* CsLiO₈BrCl (R3m): evGW0@r2SCAN lowest photon energy hν with α ≥ 10 μm⁻¹ 9.249 eV, optical reflectance for 589 nm light 4.490 %, refractive index at 589 nm 1.538, absorption index k at 589 nm 0.000, refractive index at 193 nm 1.628, absorption index k at 193 nm 0.000
* LaSeO (Cmce): GW (G₀W₀@HSE06) lowest photon energy hν with α ≥ 10 μm⁻¹ 3.527 eV, optical reflectance for 589 nm light 18.86 %, refractive index at 589 nm 2.536, absorption index k at 589 nm 0.000, refractive index at 193 nm 2.234, absorption index k at 193 nm 1.060
* orthorhombic SiS₂, -4.5% biaxial strain parallel to (010): rev-vdW-DF2 lowest photon energy hν with α ≥ 10 μm⁻¹ 3.797 eV, optical reflectance for 589 nm light 17.40 %, refractive index at 589 nm 2.431, absorption index k at 589 nm 0.000, refractive index at 193 nm 2.717, absorption index k at 193 nm 1.692
* calcite-type GaBO₃: LAK lowest photon energy hν with α ≥ 10 μm⁻¹ 7.164 eV, optical reflectance for 589 nm light 8.164 %, refractive index at 589 nm 1.800, absorption index k at 589 nm 0.000, refractive index at 193 nm 2.090, absorption index k at 193 nm 0.077
* AgAlGeS4 (I-4), +2% uniaxial strain along [001]: r²SCAN lowest photon energy hν with α ≥ 10 μm⁻¹ 3.050 eV, optical reflectance for 589 nm light 19.39 %, refractive index at 589 nm 2.574, absorption index k at 589 nm 0.000, refractive index at 193 nm 2.280, absorption index k at 193 nm 1.466
* Sr₄GeSeI₂ (P2/m): WC lowest photon energy hν with α ≥ 10 μm⁻¹ 1.301 eV, optical reflectance for 589 nm light 29.18 %, refractive index at 589 nm 2.784, absorption index k at 589 nm 1.186, refractive index at 193 nm 1.759, absorption index k at 193 nm 1.591
* Ga₂Al₄P₅As (P3m1), -1.5% biaxial strain parallel to (0001): r²SCAN lowest photon energy hν with α ≥ 10 μm⁻¹ 3.328 eV, optical reflectance for 589 nm light 27.04 %, refractive index at 589 nm 3.167, absorption index k at 589 nm 0.000, refractive index at 193 nm 1.692, absorption index k at 193 nm 3.027
* chalcopyrite MgSiP₂ (I4̄2d): HSE06 lowest photon energy hν with α ≥ 10 μm⁻¹ 3.553 eV, optical reflectance for 589 nm light 23.89 %, refractive index at 589 nm 2.912, absorption index k at 589 nm 0.000, refractive index at 193 nm 2.301, absorption index k at 193 nm 2.645
* MgC2 (P42/mnm), +0.8% biaxial strain in the (001) plane: MS2 lowest photon energy hν with α ≥ 10 μm⁻¹ 4.776 eV, optical reflectance for 589 nm light 13.87 %, refractive index at 589 nm 2.187, absorption index k at 589 nm 0.000, refractive index at 193 nm 2.399, absorption index k at 193 nm 1.986
* YAlO2S (P4mm), -3.6% biaxial strain in the (001) plane: TASK lowest photon energy hν with α ≥ 10 μm⁻¹ 5.615 eV, optical reflectance for 589 nm light 11.29 %, refractive index at 589 nm 2.012, absorption index k at 589 nm 0.000, refractive index at 193 nm 2.598, absorption index k at 193 nm 0.327
* In₄Al₂NAs₅ (P3m1), under an applied pressure of 4.5 GPa: TASK (remark: doubtful: so small a gap may close between the k-points) lowest photon energy hν with α ≥ 10 μm⁻¹ 2.951 eV, optical reflectance for 589 nm light 24.97 %, refractive index at 589 nm 2.982, absorption index k at 589 nm 0.198, refractive index at 193 nm 2.049, absorption index k at 193 nm 2.489
* Cd₃ZnS₄ (R3̄m), under an applied pressure of 8 GPa: r²SCAN lowest photon energy hν with α ≥ 10 μm⁻¹ 3.261 eV, optical reflectance for 589 nm light 25.80 %, refractive index at 589 nm 3.064, absorption index k at 589 nm 0.010, refractive index at 193 nm 1.701, absorption index k at 193 nm 2.265
* Cd2Sn2S3Te (Cm), on the lattice of Pb2Sn2S3Te: PBEsol lowest photon energy hν with α ≥ 10 μm⁻¹ 1.262 eV, optical reflectance for 589 nm light 43.87 %, refractive index at 589 nm 3.712, absorption index k at 589 nm 2.062, refractive index at 193 nm 1.305, absorption index k at 193 nm 1.695
* Ca₂ZnWO₆ (I4/m): HSE06 lowest photon energy hν with α ≥ 10 μm⁻¹ 4.754 eV, optical reflectance for 589 nm light 13.24 %, refractive index at 589 nm 2.144, absorption index k at 589 nm 0.000, refractive index at 193 nm 2.255, absorption index k at 193 nm 1.438
* Ga₂SeSTe (Cc), under +4.5% shear between [010] and [001]: PBEsol lowest photon energy hν with α ≥ 10 μm⁻¹ 2.325 eV, optical reflectance for 589 nm light 30.73 %, refractive index at 589 nm 3.470, absorption index k at 589 nm 0.239, refractive index at 193 nm 1.816, absorption index k at 193 nm 2.077
* rhombohedral Ba₂BiTaO₆: PBEsol lowest photon energy hν with α ≥ 10 μm⁻¹ 3.093 eV, optical reflectance for 589 nm light 19.44 %, refractive index at 589 nm 2.577, absorption index k at 589 nm 0.000, refractive index at 193 nm 1.859, absorption index k at 193 nm 1.296
* SbGaCl₆ (C2): r2SCAN+D3(BJ) lowest photon energy hν with α ≥ 10 μm⁻¹ 3.454 eV, optical reflectance for 589 nm light 14.22 %, refractive index at 589 nm 2.211, absorption index k at 589 nm 0.000, refractive index at 193 nm 1.666, absorption index k at 193 nm 1.560
* PtSi₂O₄ (P2₁/c): rev-vdW-DF2 lowest photon energy hν with α ≥ 10 μm⁻¹ 2.403 eV, optical reflectance for 589 nm light 22.19 %, refractive index at 589 nm 2.750, absorption index k at 589 nm 0.275, refractive index at 193 nm 2.013, absorption index k at 193 nm 1.299
* trigonal Se (P3121), +4.5% shear strain between [11-20] and [0001]: mBJ (remark: doubtful: the result may owe much to the strain of another method's geometry) lowest photon energy hν with α ≥ 10 μm⁻¹ 2.614 eV
* NaZnI₃ (C2/m): HSEsol lowest photon energy hν with α ≥ 10 μm⁻¹ 3.895 eV, optical reflectance for 589 nm light 12.86 %, refractive index at 589 nm 2.118, absorption index k at 589 nm 0.000, refractive index at 193 nm 2.625, absorption index k at 193 nm 1.214
* perovskite SrBiO₃, (010)-plane biaxial strain: +3%, cell clamped out of plane: HSE06 lowest photon energy hν with α ≥ 10 μm⁻¹ 1.960 eV, optical reflectance for 589 nm light 42.28 %, refractive index at 589 nm 3.867, absorption index k at 589 nm 1.764, refractive index at 193 nm 2.269, absorption index k at 193 nm 1.199
* AuCl₃ (P2₁/c), under +3% shear between [001] and [010]: M08-HX lowest photon energy hν with α ≥ 10 μm⁻¹ 5.462 eV, optical reflectance for 589 nm light 10.20 %, refractive index at 589 nm 1.938, absorption index k at 589 nm 0.000, refractive index at 193 nm 1.673, absorption index k at 193 nm 0.968
* tetragonal WO₃ (P4/ncc), ε_[001] = +0.75%, uniaxial: HSE06 lowest photon energy hν with α ≥ 10 μm⁻¹ 3.010 eV, refractive index at 589 nm 2.680, refractive index at 193 nm 1.753, absorption index k at 193 nm 1.948 [experimental value: unstrained WO3 (P21/c): refractive index = 2.5 (single crystal, 298 K, mean of principal indices, modified Chaulnes method)]
* AuS₂TaO₇ (Cmcm): rev-vdW-DF2 lowest photon energy hν with α ≥ 10 μm⁻¹ 3.492 eV, optical reflectance for 589 nm light 16.15 %, refractive index at 589 nm 2.343, absorption index k at 589 nm 0.041, refractive index at 193 nm 1.764, absorption index k at 193 nm 1.004